Task: estimate the r2SCAN+rVV10 result for the BaSrMgAsP (100) surface (Cmc2₁) (BaSrMgAsP-terminated, with BaSrMgAsP beneath, from the bulk band edges).
Answer: EA 2.46 eV